Computed values

Formula & System & Theory & Remark & Result \\
\hline
BO* dissociation to B* and O* on the Si-terminated (112) surface of tetragonal WSi₂ & - & harmonic transition-state theory on r2SCAN+rVV10//rev-vdW-DF2 & the same calculation in rev-vdW-DF2 missed its lab check on barriers; the surface itself rearranges; a lower path, on which other bonds change too, may exist; the barrier may be too low, as DFT didn't follow the whole path & base-10 logarithm of the forward reaction rate constant in s⁻¹ at 200 °C -5.5; base-10 logarithm of the forward reaction rate constant in s⁻¹ at 300 °C -2.2; base-10 logarithm of the forward reaction rate constant in s⁻¹ at 400 °C 0.0 \\
CH₃N(CH₂)NH₂* + O* → CH₃N(CH)NH₂* + OH* on Ru(0001) & - & harmonic transition-state theory on RPBE//rev-vdW-DF2 & - & log10(kf/s⁻¹) at 200 °C, per site at unit coverages -2.4; log10(kf/s⁻¹) at 300 °C, per site at unit coverages 0.3; log10(kf/s⁻¹) at 400 °C, per site at unit coverages 2.3; log10 of the reverse rate coefficient in s⁻¹ per surface site at 300 °C, for unit coverages of the reacting species 4.5 \\
CN* → C* + N* on O-precovered Mo(110) (10.7 O atoms/nm²) & 1.12 nm² of surface per periodic cell & harmonic transition-state theory on RPBE//rev-vdW-DF2 & the layer has a lower arrangement that the search missed; the barrier may be far too high, as the path may not begin at the reactant's lowest pose; the surface itself rearranges; the layer rearranges into a higher form than its reference, and a lower one may exist & base-10 logarithm of the forward reaction rate constant in s⁻¹ at 200 °C -5.2; base-10 logarithm of the forward reaction rate constant in s⁻¹ at 300 °C -2.0; base-10 logarithm of the forward reaction rate constant in s⁻¹ at 400 °C 0.2 \\
RhCl(PF₃)₂* + H* → Rh(PF₃)₂* + HCl* on Rh(111) & - & harmonic transition-state theory on rev-vdW-DF2 & this method missed its lab check on barriers; probably too high; only an estimate, as no saddle converged & log10(kf/s⁻¹) at 200 °C, per site at unit coverages -0.5; log10(kf/s⁻¹) at 300 °C, per site at unit coverages 2.4; log10(kf/s⁻¹) at 400 °C, per site at unit coverages 4.4; log10 of the reverse rate coefficient in s⁻¹ per surface site at 300 °C, for unit coverages of the reacting species 13.0 \\
elementary step *SiHBr → *SiH + *Br on tetragonal-phase MoSi₂(110) with mixed Mo/Si termination & - & harmonic transition-state theory on r2SCAN+rVV10//rev-vdW-DF2 & the same calculation in rev-vdW-DF2 missed its lab check on barriers & base-10 logarithm of the forward reaction rate constant in s⁻¹ at 200 °C 9.0; base-10 logarithm of the forward reaction rate constant in s⁻¹ at 300 °C 9.7; base-10 logarithm of the forward reaction rate constant in s⁻¹ at 400 °C 10.2; log10 of the reverse rate coefficient in s⁻¹ per surface site at 300 °C, for unit coverages of the reacting species 5.7 \\
reaction of adsorbed IrF₆ with adsorbed BH₂ to form adsorbed IrF₅ and BH₂F on Ir(211) & - & harmonic transition-state theory on optB88-vdW//rev-vdW-DF2 & the same calculation in rev-vdW-DF2 missed its lab check on barriers; DFT didn't follow the whole path; further bonds break past the saddle & log10(kf/s⁻¹) at 200 °C, per site at unit coverages 8.8; log10(kf/s⁻¹) at 300 °C, per site at unit coverages 9.6; log10(kf/s⁻¹) at 400 °C, per site at unit coverages 10.1 \\
reaction Co(CH3C(CH2)CH3)(tmeda)Cl* → Co(tmeda)Cl* + CH3C(CH2)CH3* on Al/Co-terminated CoAl(110) & tmeda: tetramethylethylenediamine & harmonic transition-state theory on r2SCAN+rVV10//rev-vdW-DF2 & the same calculation in rev-vdW-DF2 missed its lab check on barriers; a bond is so stretched that an adsorbate may be little more than its pieces; the energy of spin polarization is rev-vdW-DF2's; may be too high, as its change with spin is borrowed; the barrier may be far too high, as the path may not begin at the reactant's lowest pose; no saddle, as the path falls straight to the products; the slab's lower magnetic state isn't used; further bonds break past the saddle & base-10 logarithm of the forward reaction rate constant in s⁻¹ at 200 °C 7.5; base-10 logarithm of the forward reaction rate constant in s⁻¹ at 300 °C 8.4; base-10 logarithm of the forward reaction rate constant in s⁻¹ at 400 °C 9.0 \\
CH₃C(CH₃)O_ad → CH₃CCH₃_ad + O_ad on TiSi₂(021) (C49 phase, Si termination, axes b > c > a) & - & harmonic transition-state theory on RPBE//rev-vdW-DF2 & the surface itself rearranges & base-10 logarithm of the forward reaction rate constant in s⁻¹ at 200 °C 9.5; base-10 logarithm of the forward reaction rate constant in s⁻¹ at 300 °C 10.2; base-10 logarithm of the forward reaction rate constant in s⁻¹ at 400 °C 10.7 \\
transfer of one N(CH₃)₂ ligand from adsorbed Al(N(CH₃)₂)2(Me-amd) to the Al/Ni-terminated NiAl(110) surface to leave adsorbed Al(N(CH₃)₂)(Me-amd) & Me-amd: N,N'-dimethylacetamidinate & harmonic transition-state theory on r2SCAN+rVV10//rev-vdW-DF2 & the same calculation in rev-vdW-DF2 missed its lab check on barriers & base-10 logarithm of the forward reaction rate constant in s⁻¹ at 200 °C 11.2; base-10 logarithm of the forward reaction rate constant in s⁻¹ at 300 °C 11.8; base-10 logarithm of the forward reaction rate constant in s⁻¹ at 400 °C 12.3; log10 of the reverse rate coefficient in s⁻¹ per surface site at 300 °C, for unit coverages of the reacting species 7.9; log10 γ at 300 °C, γ = reaction probability per gas-surface collision 0.0 \\
the reaction CHCHCCHCHC* → CCHCHC* + C2H2* on Co(0001) & - & harmonic transition-state theory on RPBE//rev-vdW-DF2 & - & base-10 logarithm of the forward reaction rate constant in s⁻¹ at 200 °C 4.1; base-10 logarithm of the forward reaction rate constant in s⁻¹ at 300 °C 5.6; base-10 logarithm of the forward reaction rate constant in s⁻¹ at 400 °C 6.8; log10 of the reverse rate coefficient in s⁻¹ per surface site at 300 °C, for unit coverages of the reacting species 2.8 \\
decomposition of chemisorbed or physisorbed HCN to surface-bound CH and N on Co/Si-terminated CoSi(100) & - & harmonic transition-state theory on RPBE//rev-vdW-DF2 & - & base-10 logarithm of the forward reaction rate constant in s⁻¹ at 200 °C -4.1; base-10 logarithm of the forward reaction rate constant in s⁻¹ at 300 °C -1.2; base-10 logarithm of the forward reaction rate constant in s⁻¹ at 400 °C 0.8; log10 of the reverse rate coefficient in s⁻¹ per surface site at 300 °C, for unit coverages of the reacting species 2.3; log10 γ at 300 °C, γ = reaction probability per gas-surface collision -12.3 \\
Cl elimination from adsorbed cyclo[C(CH₂CH₃)(SiCl₂)CHCHCHCH] to adsorbed cyclo[C(CH₂CH₃)(SiCl)CHCHCHCH] plus adsorbed Cl on the Si-terminated CoSi₂(111) surface & - & harmonic transition-state theory on RPBE//rev-vdW-DF2 & - & base-10 logarithm of the forward reaction rate constant in s⁻¹ at 200 °C 12.7; base-10 logarithm of the forward reaction rate constant in s⁻¹ at 300 °C 12.9; base-10 logarithm of the forward reaction rate constant in s⁻¹ at 400 °C 13.0; log10 of the reverse rate coefficient in s⁻¹ per surface site at 300 °C, for unit coverages of the reacting species 11.2 \\